Task: estimate the r2SCAN+rVV10 result for the PbTe₂(111) surface (space group Pa-3, #205) (half a plane of Pb termination above Te, from the bulk band edges).
Answer: ionization energy 3.59 eV

Task: estimate the r2SCAN meta-GGA result for the In₂Ti₂O₇(010) surface (space group C2/m, #12) (In termination above 2 O, from the bulk band edges).
Answer: ionization energy 7.33 eV

Q: What does r2SCAN meta-GGA give for the Gd₂US₅(110) surface (space group Pnma, #62) (S termination above 2 S, from the bulk band edges)?
A: The ionization energy is 4.75 eV.

Task: estimate the r2SCAN meta-GGA result for the LuCu₂O₄(111) surface (space group C2/c, #15) (O termination above O and LuO, from the bulk band edges).
Answer: ionization energy 5.51 eV

Task: estimate the r2SCAN+U result for the (001) surface of sodium hexafluorovanadate(III) (Na₃VF₆) (space group P2₁/c, #14) (Na termination above F, from the bulk band edges).
Answer: ionization energy 4.45 eV

Task: estimate the HSE06 hybrid DFT result for the KGdGeS₄(10-4) surface (space group P2₁, #4) (K (out of K₂Gd₂) termination above S, half a plane of K₂Gd₂, Ge, 3 S, S, 3 S, Ge, KGd₂ (out of K₂Gd₂) and Ge, from the bulk band edges).
Answer: ionization energy 4.60 eV

Q: What does HSE06 hybrid DFT give for the Na₂Mn₃Cl₈(10-11) surface (space group R-3m, #166) (half a plane of Cl termination above Mn, from the bulk band edges)?
A: The ionization energy is 7.71 eV.

Q: What does HSE06 hybrid DFT give for the (001) surface of Cu2CdGeS4 (space group I-42m) (ending in half a plane of Cu over 2 S, from the bulk band edges)?
A: The ionization energy is 5.51 eV.

Task: estimate the HSE06 hybrid DFT result for the La₃AlCrS₇(10-1) surface (space group P2₁, #4) (0.5 S (out of LaS) termination above half a plane of Cr, S, S, LaS₀.₅ (out of LaS) and LaS, from the bulk band edges).
Answer: ionization energy 5.38 eV

Task: estimate the r2SCAN+rVV10 result for the (11-1) surface of tin oxalate (SnC₂O₄) (space group C2/c, #15) (SnO termination above O, from the bulk band edges).
Answer: ionization energy 6.13 eV

Task: estimate the r2SCAN meta-GGA result for the Ag₂ZnZr₂F₁₄(100) surface (space group C2/m, #12) (F (out of AgF₃) termination above AgF₂ (out of AgF₃) and Zr, from the bulk band edges).
Answer: ionization energy 8.42 eV

Task: estimate the r2SCAN+rVV10 result for the (001) surface of C10H8CoN2S2 (space group C2/c) (ending in H (out of CHS) over H, C, CS (out of CHS) and C, from the bulk band edges).
Answer: ionization energy 4.96 eV

Task: estimate the r2SCAN+rVV10 result for the (101) surface of BaTm2S4 (space group Pnma) (ending in S over S, Tm, S and S, from the bulk band edges) (remark: 4f levels left out).
Answer: ionization energy 6.42 eV

Q: What does HSE06 hybrid DFT give for the (102) surface of EuBi2O4Br (space group P4/mmm) (ending in O over O and Bi, from the bulk band edges)?
A: The ionization energy is 6.32 eV.

Q: What does HSE06 hybrid DFT give for the (001) surface of CoSb2O6 (space group P42/mnm) (ending in SbO2 over SbO2, from the bulk band edges)?
A: The ionization energy is 6.30 eV.

Q: What does HSE06 hybrid DFT give for the Rb₂HgO₂(110) surface (space group I4/mmm, #139) (Rb₂HgO₂ termination above Rb₂HgO₂, from the bulk band edges)?
A: The ionization energy is 4.85 eV.

Task: estimate the HSE06 hybrid DFT result for the ZnMn₃O₇(01-15) surface (space group R-3, #148) (O termination above O, Zn, O (out of MnO₂), MnO (out of MnO₂), Mn, O and MnO, from the bulk band edges).
Answer: ionization energy 8.68 eV

Task: estimate the HSE06 hybrid DFT result for the (31-1) surface of dicobalt chloride trihydroxide (Co₂(OH)₃Cl) (space group C2/m, #12) (Co₂O₄H₄ termination above OHCl, from the bulk band edges).
Answer: ionization energy 6.06 eV

Task: estimate the r2SCAN+rVV10 result for the BaMg₂Bi₂(0001) surface (space group P-3m1, #164) (Mg termination above Bi, from the bulk band edges).
Answer: ionization energy 3.99 eV

Task: estimate the HSE06 hybrid DFT result for the (110) surface of stannite Cu2ZnSiTe4 (space group I-42m) (ending in Cu2Te2 over ZnSiTe2, from the bulk band edges).
Answer: ionization energy 5.64 eV

Q: What does r2SCAN+rVV10 give for the CdZnTe₂(11-20) surface (space group R3m, #160) (CdZnTe₂ termination above CdZnTe₂, from the bulk band edges)?
A: The ionization energy is 5.33 eV.

Q: What does r2SCAN meta-GGA give for the indium orthovanadate-V(010) surface (2 O termination above In, from the bulk band edges)?
A: The ionization energy is 7.04 eV.

Task: estimate the HSE06 hybrid DFT result for the (001) surface of La3NbO7 (space group Cmcm) (ending in La2O3 over 2 O, from the bulk band edges).
Answer: ionization energy 4.87 eV

Task: estimate the HSE06 hybrid DFT result for the YCo₃O₆(10-1) surface (space group C2/m, #12) (3 O termination above YCo₃, from the bulk band edges).
Answer: ionization energy 6.58 eV